Calculated properties

| Formula | Space group | System | Functional | M_tot(with vacancy) − M_tot(pristine) [μ_B] |
|---|---|---|---|---|
| Zn4CdSe5 | I-4m2 | neutral Se monovacancy | HSE06 | 0.00 |
| Nb2Pd3Se8 | Pbam | neutral Pd vacancy | r²SCAN+rVV10 | 0.00 |
| TiNiTeO6 | P4_2nm | neutral O monovacancy | r²SCAN+U | 0.00 |
| AcBiTe | I4/mmm | neutral Te vacancy | r²SCAN+rVV10 | 0.00 |
| Sn3AuCa3 | Imm2 | neutral Sn monovacancy | r2SCAN | 0.00 |
| Ti5TaN6 | C2/m | neutral N vacancy | r2SCAN | 0.00 |
| ZnBa2S3 | Pnma | neutral S monovacancy | r2SCAN | 0.00 |
| Sn4Ag4Sr3 | Immm | neutral Sr monovacancy | r2SCAN | 0.00 |
| Zn2MgS3 | Cmc2_1 | neutral S monovacancy | r2SCAN | 0.00 |
| SnTi3O8 | P2 | neutral O monovacancy | r2SCAN | 0.00 |
| HfAg3Te4 | P-43m | neutral Ag monovacancy | r2SCAN | 0.00 |
| PtMnSb | F-43m | neutral Mn monovacancy | r2SCAN | -5.35 |